compound, symmetry, functional, volume per atom [Å3/atom]
CsCuMo₃O₁₀, "Pnma, orthorhombic", r²SCAN+U, 14.5